Calculated properties

formula, symmetry, functional, result
Ba₂AlBiO₆, "Fm-3m, cubic", DFT (r2SCAN), ΔHf -2.49 eV atom⁻¹
Pt₃TeSSe₄, "Cm, monoclinic", HSE06+D3(BJ), theoretical bandgap 0.00 eV
Hf₂MnRh, "P4/mmm, tetragonal", PBEsol+DMFT, theoretical bandgap 0.00 eV
CrMoCo₈, "P4/m, tetragonal", PET-OMat-S (machine-learned potential), average volume per atom 11.2 Å³ per atom